DFT results

W2Ir9Pt [P4/mmm], neutral Ir vacancy (site 1 of 4), 48-atom cell, from the pure elements | PET-MAD-S 1.6 (machine-learned potential) | E_form 2.33 eV
Al4AgPd3Y2 [P-4m2], neutral aluminum vacancy (site 2 of 3), 30 atoms per supercell | AM05 | DOS near E_F (about ±0.4 eV) 0.607 states/eV per atom
AuRhBa2N [P4/mmm] | LAK | DOS near E_F (about ±0.4 eV) 0.418 states/eV per atom
ZnBe2BaB2O6F2 [P-3], neutral boron on the beryllium site, 42-atom simulation cell, with respect to the elemental phases | SevenNet-0 (machine-learned potential) | E_form 2.30 eV
Zn5AuY2 [P21/m], neutral zinc vacancy (5-fold site), 32 atoms per supercell | r2SCAN | average outward displacement of the defect's nearest neighbors -0.073 Å | maximum atomic displacement in the host lattice 0.136 Å
Ga2RuV5 [P-4m2], iron at the vanadium position (site 1 of 2), 1 of 20 replaced | r2SCAN+rVV10 | DOS near E_F (about ±0.4 eV) 0.829 states/eV per atom
zinc-blende cadmium(II) sulfide [F-43m], iridium at the cadmium position, 1 of 16 replaced | BLYP (remark: doubtful: it includes the strain energy of another functional's geometry) | substitution energy 3.14 eV
Cu2Ni3Ru(11-20) surface [P3m1], thickness t = 3.8 Å | HISS | magnetization M 0.81 Bohr magnetons per atom
Hg2MgSe2S [P1] | LDA | ΔH_f -0.66 eV per atom
PtRh2Ir [P4/mmm] | PET-OMAD-S (machine-learned potential) | lowest zone-center optical phonon frequency (negative if imaginary) 97.64 cm⁻¹
Fe5PtPd3Ni [P4mm] | HSE06 | DOS near E_F (about ±0.2 eV) 0.433 states/eV per atom | electron spin polarization in an energy window around E_F -53.72 % | max. atomic spin moment m_s 3.472 Bohr magnetons
AlLi2BS4 [I-4] | HSE06 | computed max. energy gap near E_F 4.059 eV | computed gap between the highest occupied and lowest unoccupied levels 4.059 eV
Ba2LaTaO6 [R-3], Ce substituting for La, 1 in 4 | DD-PBE0 | computed max. energy gap near E_F 3.135 eV | computed gap between the highest occupied and lowest unoccupied levels 2.493 eV | net spin magnetization integrated over the cell 1 Bohr magnetons | max. atomic spin moment m_s 0.975 Bohr magnetons
Pd2GeO6, nitrogen at the oxygen position (next to 2 Ge and 1 Pd) in a sheet, 1 of 30 replaced | HSE06 | substitution energy 4.03 eV
GaCo5Mn6(010) surface [Cmmm], thickness t = 6.0 Å | HSE06 (remark: doubtful) | electron spin polarization in an energy window around E_F 13.00 %
Al3Cu2 [P-3m1], scandium at the aluminum position (6-fold site), 1 of 27 replaced | HSE06 | DOS near E_F (about ±0.4 eV) 0.245 states/eV per atom
Sn6Ru4Y [I-42m], indium at the tin position (site 1 of 2), 1 of 18 replaced | LDA | DOS near E_F (about ±0.4 eV) 0.660 states/eV per atom
MoWNb2, film with its surfaces parallel to the (110) planes, slab thickness of about 9 Å | WC | vacuum work function 4.82 eV
InSc5YN7 [R3m], neutral scandium vacancy (site 4 of 5), 42 atoms per supercell | r2SCAN (remark: doubtful: the moment doesn't fit the electron count, so bands are partly filled on this k-mesh) | net spin magnetization integrated over the cell 2.125 Bohr magnetons | max. atomic spin moment m_s 0.287 Bohr magnetons
Ni3Fe2Mn(100) surface [P4/nmm], thickness t = 5.2 Å | r2SCAN | DOS near E_F (about ±0.2 eV) 0.701 states/eV per atom | electron spin polarization in an energy window around E_F -57.83 % | max. atomic spin moment m_s 4.160 Bohr magnetons
YLa2Mg [I-4m2], neutral oxygen interstitial defect, 36-atom simulation cell, with respect to the elemental phases | PBEsol | E_form -5.29 eV
Ga5In2Sb7 [Cm], tellurium at the antimony position (site 1 of 7), 14.3% Te substitution | HSE06 | computed gap between the highest occupied and lowest unoccupied levels 0.000 eV
Mg3Se2Te [Cc] | HSE06 | cell length a 7.491 Å | lattice parameter b 12.99 Å | c 7.482 Å
CoNiCuAl3 [P4mm], Fe substituting for Ni, 1 in 4 | PBEsol | DOS near E_F (about ±0.4 eV) 0.408 states/eV per atom | electron spin polarization in an energy window around E_F 4.20 %
TbTi2Ga4 [I4/mmm], (101) surface, 12.6 Å film | PBEsol+DMFT | max. long-lived d moment (PM state) 0.469 Bohr magnetons | largest unscreened (instantaneous) d-shell local moment 1.677 Bohr magnetons | quasiparticle mass renormalisation 1.224
RbNa5As2 [Immm], (010) surface, 4.5 Å film | r2SCAN | E_surf 0.30 J/m^2
BaHfP2 [R-3m], (11-20) surface, 3.9 Å film | PBEsol | E_surf 0.69 J/m^2
Sn3ZnO4 [Amm2], sheet, 1 layer | HSE06+D3 | computed E_gap 3.46 eV
GaAgOS(001) surface [P21/c], thickness t = 11.6 Å | LDA | ionization potential (IP) 6.30 eV
CoIrCaSi2(100) surface [I-4m2], thickness t = 4.0 Å | PET-OMat-S (machine-learned potential) | E_surf 1.66 J/m^2
Nb6TaHf [Amm2], neutral tantalum on the niobium site (site 2 of 4), 32 atoms per supercell | PBEsol | DOS near E_F (about ±0.4 eV) 1.392 states/eV per atom
Al3ZnSr2 [Cm] | vdW-DF-cx (remark: doubtful: it includes the strain energy of another functional's geometry) | ΔH_f -0.29 eV per atom